Simulation summary

Ba2Zn4Ge3Si (space group P-4m2) | DFT (r2SCAN) | ρλ product along the least favorable axis: 70.1 ×10⁻¹⁶ Ω m²